Calculated properties

r2SCAN+rVV10 predicts that Fe2CoPt3 in P2/m has a D(E) averaged from about 0.2 eV below to about 0.2 eV above EF of 0.603 states/eV per atom, a spin polarization near the Fermi level of -57.21 % and a highest spin moment of any atom of 3.338 μB.
r2SCAN+rVV10 predicts that a (10-10)-oriented surface of ScNi3Ga2 in P63/mmc (7.0 Å thick) has a D(E) averaged from about 0.2 eV below to about 0.2 eV above EF of 0.757 states/eV per atom.